First-principles data

r2SCAN gives HfCoAs [Pnma] a number of electrons in occupied 5d states per Hf atom of 3.3, an E_F-referenced center of mass of the occupied Hf 5d partial DOS of -3.25 eV, a number of electrons in occupied 3d states per Co atom of 8.0, an E_F-referenced center of mass of the occupied Co 3d partial DOS of -1.84 eV, a number of electrons in occupied 4s states per As atom of 1.4 and an E_F-referenced center of mass of the occupied As 4s partial DOS of -12.89 eV.

r2SCAN predicts that BaSr2CaAg [No. 123] has a bulk modulus B of 17 GPa.

r2SCAN gives Ca3Ga2GeSi [No. 44] an elastic stiffness constant C11 of 144 GPa, an elastic stiffness constant C12 of 18.1 GPa, an elastic stiffness constant C13 of 26.2 GPa, an elastic stiffness constant C22 of 92.6 GPa, an elastic stiffness constant C23 of 24.1 GPa and an elastic stiffness constant C33 of 122 GPa.

r²SCAN+rVV10 gives K2LiScP2 [No. 72] a number of electrons in occupied 3p states per K atom of 6.0, a centre of gravity of the occupied K 3p states with respect to the top of the valence band of -14.46 eV, a number of electrons in occupied 3d states per Sc atom of 1.7, a number of electrons in occupied 3p states per P atom of 4.5 and a centre of gravity of the occupied P 3p states with respect to the top of the valence band of -1.37 eV.

r²SCAN+rVV10 gives CsGeTaS5 [P-1] an elastic stiffness constant C45 of -1.0 GPa, an elastic stiffness constant C46 of -0.4 GPa and an elastic stiffness constant C56 of -4.0 GPa.

r2SCAN predicts that RbRhNp2S4 [No. 63] has an average net Bader charge per Rb atom of 0.81 e, an average net Bader charge per Rh atom of 0.02 e, an average net Bader charge per Np atom of 1.84 e and an average net Bader charge per S atom of -1.13 e.

r2SCAN predicts that Mg2CrV3S8 [R-3m] has an electron effective mass m* of 2.90 m0.

r2SCAN gives Ba2Ca6Ir [No. 225] a density of states at the Fermi level of 0.77 per eV per atom.